Compound	Case	Functional	Remark	Energy with respect to 0.937 rock-salt CaO + 0.063 wurtzite BeO [meV per formula unit]
rock-salt CaO with 1 Be for Ca in 16 formula units	stress-free	r²SCAN+rVV10	not checked against measurements	125.5